DFT (PBEsol) predicts that AgPdSr₂N (P4/mmm, #123) has a B0 of 65 GPa.